{"compound": "Co₂AgSn₄", "space_group": "R3̄m, No. 166", "method": "MACE-MPA-0 (machine-learned potential)", "remark": "without LO-TO splitting", "top zone-centre optical mode [cm-1]": 195}